Relaxed structures from a DFT study of these cases, among others:
- the reaction HF(g) → HF(surface, split or whole) on a rearranged form of amorphous SiO2 with free OH, after adsorbing 0.7 HF per nm²
- the removal of one surface atom as H2O(g) on a rearranged form of amorphous SiO2 with free OH, after adsorbing 0.7 HF per nm²
- a rearranged form of amorphous SiO2 with free OH, after adsorbing 1.4 HF per nm²
- the reaction HF(g) → HF(surface, split or whole) on a rearranged form of amorphous SiO2 with free OH, after adsorbing 2.8 HF per nm²
- the removal of one surface atom as H2O(g) on a rearranged form of amorphous SiO2 with free OH, after adsorbing 2.8 HF per nm²
- the reaction HF(g) → HF(surface, split or whole) on a rearranged form of amorphous SiO2 with free OH, after adsorbing 4.1 HF per nm²
- the removal of one surface atom as SiF4(g) on a rearranged form of amorphous SiO2 with free OH, after adsorbing 4.1 HF per nm²
- the removal of one surface atom as H2O(g) on a rearranged form of amorphous SiO2 with free OH, after adsorbing 4.1 HF per nm²

They can include metastable forms and reference structures, such as a clean host or a free molecule. Learned potentials proposed many of the starting structures, and made any amorphous part.

The surface at one coverage (FH9O58Si29), relaxed in r2SCAN+rVV10 with the first 34 atoms held:
97
Lattice="12.0481 0 0 -0.1842 12.0409 0 0 0 30" pbc="T T F"
H 6.495 8.504 2
H 1.397 2.37 2.221
H 5.891 4.253 2.189
H 11.44 11.547 2.236
O 0.269 11.591 2.618
O 0.771 2.226 2.933
O 8.161 3.645 3.092
H 10.633 4.226 3.212
Si 6.606 3.958 3.436
Si 6.571 8.685 3.449
Si 0.771 0.764 3.654
O 7.192 10.182 3.744
H 2.94 4.14 3.884
Si 9.444 3.98 4.027
O 5.941 2.668 4.147
O 7.549 7.546 4.092
O 5.076 8.57 4.086
O 2.237 0.405 4.21
O 6.488 5.182 4.481
O 9.145 0.083 4.704
O 11.695 0.874 4.784
O 9.067 5.368 4.81
O 3.884 10.753 4.875
O 9.703 2.679 4.951
Si 7.654 6.183 4.968
Si 7.948 10.878 5
Si 3.326 0.06 5.347
Si 10.2 1.178 5.301
Si 4.285 9.267 5.312
O 8.806 9.659 5.647
O 2.968 8.441 5.835
O 6.863 11.426 6.101
O 5.329 9.28 6.562
O 2.308 11.819 6.685
Si 2.894 4.309 5.335
O 2.863 5.899 5.522
Si 5.289 2.574 5.641
O 4.456 1.183 5.661
O 4.281 3.778 5.941
O 1.727 3.553 6.18
O 7.377 6.538 6.507
Si 2.835 7.042 6.639
O 6.39 2.858 6.799
O 10.27 1.074 6.92
Si 9.4 9.656 7.143
O 10.994 9.886 7.192
O 8.993 3.311 7.321
O 1.455 6.821 7.456
O 11.68 3.136 7.6
O 4.179 7.036 7.574
Si 1.235 3.231 7.7
Si 7.269 11.635 7.683
Si 10.27 2.42 7.837
O 9.055 8.222 7.761
Si 7.575 2.712 7.869
Si 7.855 7.165 7.901
Si 5.078 8.361 7.903
O 7.72 1.121 8.037
O 8.63 10.813 7.96
Si 2.003 0.21 8.173
O 1.908 1.844 8.248
O 6.519 7.888 8.532
O 0.336 11.668 8.508
Si 11.74 10.187 8.6
O 1.535 4.504 8.685
Si 0.936 6.024 8.781
O 8.553 6.044 8.81
O 6.193 11.131 8.778
O 11.35 5.962 8.888
O 0.876 9.125 8.907
O 4.22 9.232 8.935
O 2.835 11.554 9.238
O 9.983 2.247 9.425
O 7.529 3.329 9.377
Si 9.922 6.004 9.698
O 10.63 9.915 9.764
O 1.545 6.874 10.043
Si 3.559 10.289 9.968
Si 8.927 3.198 10.262
Si 1.303 8.461 10.344
H 6.955 8.895 10.279
Si 6.296 11.009 10.412
O 9.674 4.627 10.531
O 9.944 7.368 10.575
O 7.159 9.675 10.814
O 2.55 9.36 10.854
O 4.75 10.874 10.893
Si 10.575 8.814 10.979
O 7.214 0.225 11.077
O 0.081 8.6 11.405
O 8.558 2.466 11.638
H 8.72 9.369 11.979
Si 8.255 0.943 12.105
O 9.658 0.19 12.222
O 9.672 9.429 12.176
H 9.572 11.269 12.301
F 7.508 1.039 13.486

The surface at one coverage (FH9O58Si29), relaxed in r2SCAN+rVV10 with the first 34 atoms held:
97
Lattice="12.0481 0 0 -0.1842 12.0409 0 0 0 30" pbc="T T F"
H 6.495 8.504 2
H 1.397 2.37 2.221
H 5.891 4.253 2.189
H 11.44 11.547 2.236
O 0.269 11.591 2.618
O 0.771 2.226 2.933
O 8.161 3.645 3.092
H 10.633 4.226 3.212
Si 6.606 3.958 3.436
Si 6.571 8.685 3.449
Si 0.771 0.764 3.654
O 7.192 10.182 3.744
H 2.94 4.14 3.884
Si 9.444 3.98 4.027
O 5.941 2.668 4.147
O 7.549 7.546 4.092
O 5.076 8.57 4.086
O 2.237 0.405 4.21
O 6.488 5.182 4.481
O 9.145 0.083 4.704
O 11.695 0.874 4.784
O 9.067 5.368 4.81
O 3.884 10.753 4.875
O 9.703 2.679 4.951
Si 7.654 6.183 4.968
Si 7.948 10.878 5
Si 3.326 0.06 5.347
Si 10.2 1.178 5.301
Si 4.285 9.267 5.312
O 8.806 9.659 5.647
O 2.968 8.441 5.835
O 6.863 11.426 6.101
O 5.329 9.28 6.562
O 2.308 11.819 6.685
Si 2.836 4.23 5.357
O 4.433 1.184 5.646
Si 5.254 2.561 5.588
O 2.66 5.814 5.59
O 4.267 3.774 5.958
O 1.722 3.345 6.178
O 7.501 6.504 6.53
O 6.51 2.7 6.561
Si 3.031 7 6.603
O 10.05 0.995 6.915
O 4.55 6.881 7.19
Si 9.416 9.654 7.157
O 10.966 10.129 7.3
Si 1.298 2.999 7.726
O 9.274 8.139 7.697
Si 7.148 11.529 7.717
O 11.849 2.442 7.809
O 1.979 6.921 7.809
Si 5.218 8.241 7.815
Si 7.968 7.204 7.896
Si 6.996 2.503 8.05
O 8.456 10.627 8.044
O 7.605 1.01 8.178
Si 2.426 0.139 8.259
Si 10.739 1.383 8.339
O 2.153 1.758 8.362
O 6.696 8.058 8.418
O 8.167 3.534 8.463
O 1.377 4.407 8.548
Si 11.653 10.614 8.715
O 1.164 11.056 8.748
O 5.924 11.058 8.658
Si 1.334 5.98 8.947
O 8.313 6.154 9.037
O 4.238 8.704 9.005
O 5.773 2.695 9.103
O 3.564 11.97 9.145
O 10.953 12.034 9.074
O 11.912 6.654 9.168
O 10.005 2.144 9.562
O 11.396 9.339 9.703
Si 8.872 3.222 9.906
Si 4.948 11.55 9.863
Si 11.414 7.795 10.235
O 2.147 6.138 10.346
Si 8.911 6.081 10.53
O 9.477 4.551 10.613
Si 4.339 8.807 10.632
Si 6.122 2.284 10.651
O 9.967 7.284 10.744
O 5.743 0.715 10.755
O 7.715 2.579 10.866
O 4.746 10.346 10.916
H 6.254 7.625 11.223
O 5.298 7.712 11.305
O 2.878 8.53 11.261
Si 1.934 7.256 11.509
O 0.395 7.745 11.489
O 7.757 6.353 11.641
O 5.373 3.206 11.739
H 4.42 3.17 11.836
H 7.19 5.628 11.919
F 2.249 6.594 12.895

The surface at one coverage (F2H10O58Si29), relaxed in r2SCAN+rVV10 with the first 34 atoms held:
99
Lattice="12.0481 0 0 -0.1842 12.0409 0 0 0 30" pbc="T T F"
H 6.495 8.504 2
H 1.397 2.37 2.221
H 5.891 4.253 2.189
H 11.44 11.547 2.236
O 0.269 11.591 2.618
O 0.771 2.226 2.933
O 8.161 3.645 3.092
H 10.633 4.226 3.212
Si 6.606 3.958 3.436
Si 6.571 8.685 3.449
Si 0.771 0.764 3.654
O 7.192 10.182 3.744
H 2.94 4.14 3.884
Si 9.444 3.98 4.027
O 5.941 2.668 4.147
O 7.549 7.546 4.092
O 5.076 8.57 4.086
O 2.237 0.405 4.21
O 6.488 5.182 4.481
O 9.145 0.083 4.704
O 11.695 0.874 4.784
O 9.067 5.368 4.81
O 3.884 10.753 4.875
O 9.703 2.679 4.951
Si 7.654 6.183 4.968
Si 7.948 10.878 5
Si 3.326 0.06 5.347
Si 10.2 1.178 5.301
Si 4.285 9.267 5.312
O 8.806 9.659 5.647
O 2.968 8.441 5.835
O 6.863 11.426 6.101
O 5.329 9.28 6.562
O 2.308 11.819 6.685
Si 2.937 4.276 5.383
O 4.476 1.14 5.636
Si 5.329 2.5 5.621
O 3.014 5.856 5.682
O 4.304 3.674 6.014
O 1.677 3.557 6.157
O 7.336 6.465 6.519
O 6.63 2.596 6.561
Si 2.82 7.083 6.694
O 10.255 1.054 6.914
Si 9.162 9.555 7.266
O 1.377 6.872 7.4
O 10.666 10.037 7.622
Si 1.234 3.243 7.706
Si 7.026 11.602 7.677
O 11.669 3.057 7.837
O 4.022 7.246 7.791
O 8.992 8.03 7.777
Si 7.484 2.525 7.912
O 8.976 3.178 7.862
Si 7.704 7.069 7.959
Si 5.038 8.503 7.999
Si 10.298 2.22 8.05
O 8.074 10.446 8.114
Si 2.13 0.268 8.188
O 7.797 0.965 8.185
O 1.972 1.888 8.221
O 5.503 11.62 8.17
O 6.449 7.931 8.537
O 1.67 4.54 8.597
O 0.535 11.634 8.585
Si 1.077 6.05 8.778
Si 11.512 10.475 8.949
O 7.974 5.895 9.022
O 6.544 3.137 9.058
O 4.437 9.51 9.136
O 11.556 5.923 9.208
O 3.121 11.844 9.229
Si 4.564 11.12 9.368
O 10.212 1.555 9.523
O 0.261 9.206 9.545
O 1.74 6.99 9.938
O 10.452 11.047 10.035
Si 9.854 0.333 10.535
Si 6.363 3.294 10.647
Si 8.073 5.794 10.644
Si 0.852 8.179 10.65
O 5.382 11.517 10.722
O 8.079 12.004 10.682
Si 11.181 5.938 10.819
H 6.733 7.564 10.85
F 4.889 3.761 10.922
O 9.617 5.716 11.064
O 7.387 4.416 11.164
O 7.4 7.083 11.347
Si 6.829 0.281 11.366
O 6.577 1.874 11.374
O 11.668 7.39 11.374
O -0.025 4.797 11.601
H 11.659 3.913 11.678
O 1.743 9.053 11.671
O 10.406 0.871 11.961
H 2.191 8.599 12.387
H 10.229 0.35 12.747
F 6.724 11.855 12.866

The surface at one coverage (F2H10O58Si29), relaxed in r2SCAN+rVV10 with the first 34 atoms held:
99
Lattice="12.0481 0 0 -0.1842 12.0409 0 0 0 30" pbc="T T F"
H 6.495 8.504 2
H 1.397 2.37 2.221
H 5.891 4.253 2.189
H 11.44 11.547 2.236
O 0.269 11.591 2.618
O 0.771 2.226 2.933
O 8.161 3.645 3.092
H 10.633 4.226 3.212
Si 6.606 3.958 3.436
Si 6.571 8.685 3.449
Si 0.771 0.764 3.654
O 7.192 10.182 3.744
H 2.94 4.14 3.884
Si 9.444 3.98 4.027
O 5.941 2.668 4.147
O 7.549 7.546 4.092
O 5.076 8.57 4.086
O 2.237 0.405 4.21
O 6.488 5.182 4.481
O 9.145 0.083 4.704
O 11.695 0.874 4.784
O 9.067 5.368 4.81
O 3.884 10.753 4.875
O 9.703 2.679 4.951
Si 7.654 6.183 4.968
Si 7.948 10.878 5
Si 3.326 0.06 5.347
Si 10.2 1.178 5.301
Si 4.285 9.267 5.312
O 8.806 9.659 5.647
O 2.968 8.441 5.835
O 6.863 11.426 6.101
O 5.329 9.28 6.562
O 2.308 11.819 6.685
Si 2.84 4.252 5.331
O 4.435 1.176 5.632
Si 5.252 2.553 5.596
O 2.683 5.832 5.58
O 1.637 3.408 6.041
O 4.241 3.75 5.965
O 7.464 6.455 6.533
O 6.468 2.64 6.615
Si 2.996 7.015 6.608
O 10.246 1.135 6.934
Si 9.235 9.624 7.237
O 4.488 6.892 7.253
Si 1.051 3.2 7.547
O 11.486 3.362 7.523
O 10.711 10.218 7.525
O 8.816 3.269 7.667
O 9.187 8.085 7.724
Si 7.009 11.56 7.716
O 1.893 6.961 7.772
Si 5.216 8.235 7.826
Si 7.383 2.549 7.906
Si 10.205 2.454 7.896
Si 7.939 7.079 7.934
O 1.431 1.734 8.12
O 8.134 10.465 8.105
Si 2.081 0.239 8.175
O 7.71 0.982 8.171
O 1.631 4.391 8.486
O 6.649 7.907 8.473
O 5.599 11.364 8.486
O 0.849 11.173 8.726
Si 1.453 5.932 8.938
O 8.371 5.96 8.991
O 4.266 8.808 9.002
Si 11.46 10.439 8.969
O 3.41 0.332 9.103
O 6.597 3.17 9.166
O -0.079 6.327 9.278
O 10.236 2.04 9.474
O 11.566 8.964 9.64
H 10.576 0.201 9.75
Si 4.667 11.936 9.7
O 10.573 11.321 9.989
O 2.357 6.203 10.262
Si 11.469 7.496 10.301
O 5.602 1.098 10.468
Si 8.935 5.806 10.504
Si 6.508 2.436 10.624
Si 4.254 9.144 10.578
O 9.568 4.329 10.659
Si 9.561 2.717 10.825
O 9.998 7.017 10.779
O 4.425 10.731 10.764
O 8.064 2.113 11.013
F 5.476 8.411 11.275
O 2.903 8.602 11.262
Si 2.066 7.233 11.484
O 0.477 7.518 11.548
O 7.708 5.881 11.571
H 7.208 6.702 11.627
O 5.81 3.387 11.712
H 6.269 4.215 11.903
O 10.49 2.366 12.09
H 10.547 1.458 12.392
F 2.535 6.588 12.832

The surface at one coverage (F4H12O58Si29), relaxed in r2SCAN+rVV10 with the first 34 atoms held:
103
Lattice="12.0481 0 0 -0.1842 12.0409 0 0 0 30" pbc="T T F"
H 6.495 8.504 2
H 1.397 2.37 2.221
H 5.891 4.253 2.189
H 11.44 11.547 2.236
O 0.269 11.591 2.618
O 0.771 2.226 2.933
O 8.161 3.645 3.092
H 10.633 4.226 3.212
Si 6.606 3.958 3.436
Si 6.571 8.685 3.449
Si 0.771 0.764 3.654
O 7.192 10.182 3.744
H 2.94 4.14 3.884
Si 9.444 3.98 4.027
O 5.941 2.668 4.147
O 7.549 7.546 4.092
O 5.076 8.57 4.086
O 2.237 0.405 4.21
O 6.488 5.182 4.481
O 9.145 0.083 4.704
O 11.695 0.874 4.784
O 9.067 5.368 4.81
O 3.884 10.753 4.875
O 9.703 2.679 4.951
Si 7.654 6.183 4.968
Si 7.948 10.878 5
Si 3.326 0.06 5.347
Si 10.2 1.178 5.301
Si 4.285 9.267 5.312
O 8.806 9.659 5.647
O 2.968 8.441 5.835
O 6.863 11.426 6.101
O 5.329 9.28 6.562
O 2.308 11.819 6.685
Si 2.866 4.259 5.331
O 4.435 1.179 5.635
Si 5.272 2.546 5.609
O 2.691 5.835 5.588
O 1.665 3.403 6.022
O 4.27 3.756 5.971
O 7.451 6.45 6.535
Si 2.982 7.02 6.625
O 6.479 2.596 6.655
O 10.256 1.114 6.925
Si 9.191 9.614 7.245
O 4.478 6.9 7.258
Si 1.059 3.214 7.52
O 11.494 3.388 7.458
O 10.653 10.234 7.532
O 8.851 3.225 7.712
O 9.153 8.077 7.73
Si 6.983 11.559 7.718
O 1.886 6.938 7.801
Si 5.184 8.247 7.84
Si 10.262 2.432 7.879
Si 7.418 2.514 7.942
Si 7.901 7.076 7.944
O 1.395 1.736 8.087
O 8.079 10.438 8.116
Si 2.039 0.249 8.152
O 7.726 0.952 8.226
O 5.545 11.424 8.444
O 1.663 4.356 8.484
O 6.614 7.9 8.491
O 0.8 11.19 8.676
Si 11.492 10.35 8.924
Si 1.735 5.884 9.033
O 8.338 5.955 9.004
O 4.214 8.856 8.977
O 3.337 0.315 9.112
O 6.661 3.192 9.192
O 10.426 1.968 9.432
O 11.753 8.842 9.437
Si 4.605 11.939 9.672
O 0.356 6.285 9.762
O 3.008 6.019 10.017
H 10.367 11.988 9.97
O 10.647 11.073 10.115
H 3.464 5.219 10.297
O 5.458 1.17 10.421
O 9.918 4.37 10.371
Si 9.128 5.769 10.403
Si 11.628 7.546 10.403
Si 5.881 2.712 10.519
Si 4.049 9.195 10.547
F 4.574 3.607 10.619
O 10.103 7.04 10.636
O 4.472 10.746 10.748
Si 10.418 2.894 10.786
O 2.547 8.945 11.028
F 11.911 2.984 11.269
F 5.048 8.311 11.387
O 8.045 5.614 11.622
H -0.08 10.817 11.641
O 6.814 2.967 11.818
O 0.232 7.979 11.818
O 9.569 2.193 11.944
H 7.128 3.884 11.924
H 7.568 6.399 11.906
H 8.604 2.281 11.975
Si 1.35 9.119 12.112
O 0.753 10.608 12.085
F 1.961 8.856 13.535

The surface at one coverage (F4H12O58Si29), relaxed in r2SCAN+rVV10 with the first 34 atoms held:
103
Lattice="12.0481 0 0 -0.1842 12.0409 0 0 0 30" pbc="T T F"
H 6.495 8.504 2
H 1.397 2.37 2.221
H 5.891 4.253 2.189
H 11.44 11.547 2.236
O 0.269 11.591 2.618
O 0.771 2.226 2.933
O 8.161 3.645 3.092
H 10.633 4.226 3.212
Si 6.606 3.958 3.436
Si 6.571 8.685 3.449
Si 0.771 0.764 3.654
O 7.192 10.182 3.744
H 2.94 4.14 3.884
Si 9.444 3.98 4.027
O 5.941 2.668 4.147
O 7.549 7.546 4.092
O 5.076 8.57 4.086
O 2.237 0.405 4.21
O 6.488 5.182 4.481
O 9.145 0.083 4.704
O 11.695 0.874 4.784
O 9.067 5.368 4.81
O 3.884 10.753 4.875
O 9.703 2.679 4.951
Si 7.654 6.183 4.968
Si 7.948 10.878 5
Si 3.326 0.06 5.347
Si 10.2 1.178 5.301
Si 4.285 9.267 5.312
O 8.806 9.659 5.647
O 2.968 8.441 5.835
O 6.863 11.426 6.101
O 5.329 9.28 6.562
O 2.308 11.819 6.685
Si 2.863 4.25 5.332
O 4.446 1.171 5.642
Si 5.282 2.543 5.616
O 2.702 5.83 5.585
O 1.645 3.422 6.028
O 4.262 3.741 5.974
O 7.468 6.434 6.544
Si 2.988 7.017 6.613
O 6.495 2.622 6.658
O 10.234 1.096 6.918
Si 9.218 9.611 7.234
O 4.477 6.894 7.264
Si 1.043 3.224 7.528
O 11.479 3.339 7.492
O 10.688 10.214 7.519
O 9.186 8.071 7.71
Si 6.99 11.535 7.723
O 8.857 3.198 7.799
O 1.87 6.979 7.765
Si 5.206 8.237 7.826
Si 10.255 2.376 7.933
Si 7.931 7.077 7.941
Si 7.406 2.506 7.97
O 1.466 1.776 8.106
O 8.107 10.43 8.109
Si 2.058 0.269 8.154
O 7.697 0.937 8.222
O 1.601 4.42 8.47
O 6.642 7.918 8.468
O 5.568 11.343 8.479
O 0.788 11.254 8.712
Si 1.423 5.954 8.935
Si 11.451 10.455 8.941
O 4.256 8.801 9.009
O 3.365 0.293 9.101
O 8.346 6.019 9.068
O 6.614 3.151 9.216
O 11.947 6.356 9.3
O 10.464 1.858 9.436
O 11.696 9.003 9.598
Si 4.618 11.903 9.68
O 10.51 11.3 9.933
O 2.343 6.211 10.254
Si 11.493 7.566 10.298
O 5.478 1.108 10.437
Si 10.335 0.698 10.559
Si 6.017 2.612 10.617
Si 8.837 6.117 10.621
Si 4.248 9.135 10.583
O 9.981 7.269 10.752
O 4.407 10.72 10.771
F 4.814 3.55 11.018
O 9.426 4.708 11.127
O 8.874 0.578 11.202
H 8.817 3.963 11.203
H 6.985 7.236 11.34
F 5.495 8.425 11.271
O 2.926 8.577 11.298
Si 2.062 7.22 11.492
F 11.425 1.055 11.644
H 8.404 1.331 11.592
O 7.568 6.503 11.572
O 0.483 7.542 11.561
O 7.163 2.707 11.754
H 6.997 3.377 12.493
F 2.527 6.544 12.83
H 7.002 5.39 12.896
O 6.762 4.612 13.438
H 5.839 4.737 13.678

The surface at one coverage (F4H12O58Si29), relaxed in r2SCAN+rVV10 with the first 34 atoms held:
103
Lattice="12.0481 0 0 -0.1842 12.0409 0 0 0 30" pbc="T T F"
H 6.495 8.504 2
H 1.397 2.37 2.221
H 5.891 4.253 2.189
H 11.44 11.547 2.236
O 0.269 11.591 2.618
O 0.771 2.226 2.933
O 8.161 3.645 3.092
H 10.633 4.226 3.212
Si 6.606 3.958 3.436
Si 6.571 8.685 3.449
Si 0.771 0.764 3.654
O 7.192 10.182 3.744
H 2.94 4.14 3.884
Si 9.444 3.98 4.027
O 5.941 2.668 4.147
O 7.549 7.546 4.092
O 5.076 8.57 4.086
O 2.237 0.405 4.21
O 6.488 5.182 4.481
O 9.145 0.083 4.704
O 11.695 0.874 4.784
O 9.067 5.368 4.81
O 3.884 10.753 4.875
O 9.703 2.679 4.951
Si 7.654 6.183 4.968
Si 7.948 10.878 5
Si 3.326 0.06 5.347
Si 10.2 1.178 5.301
Si 4.285 9.267 5.312
O 8.806 9.659 5.647
O 2.968 8.441 5.835
O 6.863 11.426 6.101
O 5.329 9.28 6.562
O 2.308 11.819 6.685
Si 2.863 4.255 5.333
O 4.446 1.17 5.639
Si 5.279 2.542 5.616
O 2.707 5.832 5.591
O 1.643 3.421 6.021
O 4.261 3.741 5.974
O 7.484 6.431 6.544
Si 2.995 7.02 6.621
O 6.488 2.61 6.663
O 10.226 1.099 6.92
Si 9.233 9.617 7.225
O 4.487 6.899 7.265
Si 1.034 3.226 7.519
O 11.468 3.346 7.475
O 10.694 10.235 7.51
O 9.2 8.084 7.713
Si 6.976 11.543 7.719
O 8.843 3.204 7.791
O 1.877 6.976 7.772
Si 5.206 8.246 7.841
Si 10.244 2.39 7.921
Si 7.943 7.086 7.934
Si 7.395 2.51 7.978
O 1.444 1.773 8.095
O 8.116 10.442 8.109
Si 2.064 0.276 8.154
O 7.693 0.937 8.235
O 6.665 7.939 8.447
O 1.585 4.419 8.463
O 5.567 11.335 8.481
O 0.798 11.257 8.718
Si 1.425 5.952 8.941
Si 11.46 10.463 8.934
O 4.275 8.796 9.033
O 3.375 0.323 9.089
O 8.378 6.03 9.058
O 6.602 3.155 9.223
O 11.947 6.367 9.303
O 10.447 1.89 9.434
O 11.667 9.013 9.595
Si 4.605 11.878 9.69
O 10.509 11.325 9.912
H 8.004 10.042 10.003
O 2.343 6.178 10.258
Si 11.509 7.575 10.31
O 5.493 1.081 10.442
Si 10.394 0.73 10.552
Si 5.989 2.595 10.61
Si 8.847 6.131 10.611
Si 4.358 9.088 10.639
O 9.996 7.268 10.781
O 4.372 10.707 10.768
O 7.756 9.988 10.937
F 4.797 3.538 11.001
F 9.463 4.719 10.975
O 8.964 0.59 11.283
O 3.03 8.493 11.337
O 5.681 8.458 11.32
H 6.466 9.07 11.26
H 8.018 10.848 11.305
H 6.91 6.971 11.501
Si 2.1 7.191 11.506
O 0.523 7.574 11.544
F 11.529 1.076 11.588
H 8.428 1.358 11.553
O 7.607 6.302 11.61
O 7.123 2.602 11.778
H 7.448 3.463 12.068
F 2.473 6.47 12.845

The surface at one coverage (F6H14O58Si29), relaxed in r2SCAN+rVV10 with the first 34 atoms held:
107
Lattice="12.0481 0 0 -0.1842 12.0409 0 0 0 30" pbc="T T F"
H 6.495 8.504 2
H 1.397 2.37 2.221
H 5.891 4.253 2.189
H 11.44 11.547 2.236
O 0.269 11.591 2.618
O 0.771 2.226 2.933
O 8.161 3.645 3.092
H 10.633 4.226 3.212
Si 6.606 3.958 3.436
Si 6.571 8.685 3.449
Si 0.771 0.764 3.654
O 7.192 10.182 3.744
H 2.94 4.14 3.884
Si 9.444 3.98 4.027
O 5.941 2.668 4.147
O 7.549 7.546 4.092
O 5.076 8.57 4.086
O 2.237 0.405 4.21
O 6.488 5.182 4.481
O 9.145 0.083 4.704
O 11.695 0.874 4.784
O 9.067 5.368 4.81
O 3.884 10.753 4.875
O 9.703 2.679 4.951
Si 7.654 6.183 4.968
Si 7.948 10.878 5
Si 3.326 0.06 5.347
Si 10.2 1.178 5.301
Si 4.285 9.267 5.312
O 8.806 9.659 5.647
O 2.968 8.441 5.835
O 6.863 11.426 6.101
O 5.329 9.28 6.562
O 2.308 11.819 6.685
Si 2.883 4.276 5.377
O 4.444 1.177 5.65
Si 5.312 2.536 5.63
O 2.658 5.825 5.791
O 1.675 3.389 6.038
O 4.306 3.755 5.977
O 7.335 6.438 6.527
O 6.586 2.572 6.623
Si 2.774 7.11 6.743
O 10.244 1.062 6.914
Si 9.098 9.515 7.263
Si 1.216 3.208 7.592
O 4.129 7.079 7.645
O 1.448 7.342 7.638
O 10.58 10.036 7.611
O 11.633 3.17 7.66
Si 6.966 11.531 7.715
O 8.993 7.986 7.764
Si 5.03 8.399 7.933
Si 10.337 2.267 8.002
Si 7.44 2.443 7.984
O 8.934 3.111 7.955
Si 7.694 7.039 7.975
O 8.008 10.364 8.13
Si 2.068 0.246 8.15
O 7.761 0.882 8.242
O 1.843 1.837 8.219
O 1.826 4.44 8.436
O 5.499 11.481 8.37
O 0.473 11.587 8.424
O 6.447 7.92 8.529
Si 11.541 10.399 8.849
O 4.194 9.346 8.955
O 6.495 3.027 9.142
O 8.008 5.889 9.051
Si 0.939 7.617 9.137
O 3.002 11.774 9.206
O 0.324 9.104 9.303
H 2.07 4.199 9.353
Si 4.36 10.908 9.357
O 10.526 1.63 9.478
O 11.877 6.539 9.587
F 2.157 7.51 10.133
O 10.705 11.062 10.095
Si 10.991 0.573 10.581
Si 8.276 5.655 10.633
Si 6.344 3.356 10.713
H 1.755 2.55 10.878
O 2.267 3.373 10.94
O 9.856 5.491 10.881
O 4.799 11.028 10.901
H 4.071 3.631 11.023
O 0.451 0.985 11.059
O 4.956 4.027 11.098
O 7.566 4.307 11.138
Si 11.281 6.206 11.056
H 9.069 9.97 11.073
O 7.441 11.47 11.212
H 7.705 0.384 11.309
O 9.096 9.03 11.301
F 6.558 1.979 11.49
H 1.746 3.948 11.516
O 7.66 6.874 11.485
H 0.849 0.445 11.749
F 0.194 5.138 11.736
F 10.025 0.696 11.821
H 10.652 8.197 11.824
Si 6.106 10.772 11.807
O 6.46 9.199 11.861
O 11.277 7.48 12.029
Si 7.82 8.357 12.058
F 5.762 11.306 13.244
F 8.13 8.264 13.598

The surface at one coverage (F6H14O58Si29), relaxed in r2SCAN+rVV10 with the first 34 atoms held:
107
Lattice="12.0481 0 0 -0.1842 12.0409 0 0 0 30" pbc="T T F"
H 6.495 8.504 2
H 1.397 2.37 2.221
H 5.891 4.253 2.189
H 11.44 11.547 2.236
O 0.269 11.591 2.618
O 0.771 2.226 2.933
O 8.161 3.645 3.092
H 10.633 4.226 3.212
Si 6.606 3.958 3.436
Si 6.571 8.685 3.449
Si 0.771 0.764 3.654
O 7.192 10.182 3.744
H 2.94 4.14 3.884
Si 9.444 3.98 4.027
O 5.941 2.668 4.147
O 7.549 7.546 4.092
O 5.076 8.57 4.086
O 2.237 0.405 4.21
O 6.488 5.182 4.481
O 9.145 0.083 4.704
O 11.695 0.874 4.784
O 9.067 5.368 4.81
O 3.884 10.753 4.875
O 9.703 2.679 4.951
Si 7.654 6.183 4.968
Si 7.948 10.878 5
Si 3.326 0.06 5.347
Si 10.2 1.178 5.301
Si 4.285 9.267 5.312
O 8.806 9.659 5.647
O 2.968 8.441 5.835
O 6.863 11.426 6.101
O 5.329 9.28 6.562
O 2.308 11.819 6.685
Si 2.842 4.262 5.327
O 4.445 1.172 5.642
Si 5.278 2.548 5.621
O 2.662 5.836 5.621
O 1.59 3.446 5.972
O 4.236 3.736 5.973
O 7.457 6.429 6.545
Si 2.988 7.026 6.634
O 6.48 2.626 6.68
O 10.247 1.084 6.918
O 4.497 6.889 7.235
Si 9.2 9.585 7.239
Si 1.033 3.258 7.49
O 11.469 3.346 7.525
O 10.69 10.153 7.52
O 9.155 8.05 7.727
Si 6.984 11.529 7.722
O 8.863 3.179 7.815
Si 5.192 8.241 7.823
O 1.943 6.987 7.871
Si 10.26 2.349 7.953
Si 7.406 2.496 7.989
Si 7.894 7.063 7.958
Si 2.062 0.33 8.125
O 1.521 1.837 8.057
O 8.103 10.424 8.108
O 7.697 0.924 8.228
O 1.653 4.416 8.416
O 6.617 7.927 8.476
O 5.556 11.346 8.465
O 0.71 11.41 8.657
Si 11.464 10.509 8.897
O 4.198 8.814 8.96
O 3.339 0.274 9.095
Si 1.831 5.88 9.054
O 8.268 5.99 9.09
O 6.638 3.134 9.247
O 10.466 1.822 9.466
F -0.023 9.13 9.481
H 10.485 0.858 9.673
Si 4.597 11.89 9.666
O 3.207 5.855 9.906
O 0.612 6.273 9.996
O 10.509 11.211 9.974
H 1.682 9.05 10.225
O 5.423 1.107 10.422
Si 5.79 2.666 10.546
Si 3.916 9.177 10.502
O 4.427 3.559 10.586
F 5.631 5.826 10.724
Si 8.648 6.196 10.662
H 10.125 10.631 10.72
O 4.388 10.699 10.739
O 10.196 6.618 10.77
Si 4.223 5.122 10.893
O 2.372 8.895 10.886
H 9.714 2.312 11.041
Si 11.703 6.462 11.271
H 6.917 7.483 11.334
O 7.879 7.485 11.295
O 8.384 4.831 11.438
F 4.774 8.271 11.469
H 9.026 8.995 11.656
O 9.75 9.623 11.816
O 9.262 2.353 11.901
O 6.641 2.933 11.877
O 0.024 7.78 12.131
H 0.925 8.126 12.073
H 10.516 9.075 12.052
Si 8.145 3.447 12.226
F 11.822 5.165 12.158
F 3.756 5.339 12.371
F 8.152 3.726 13.769
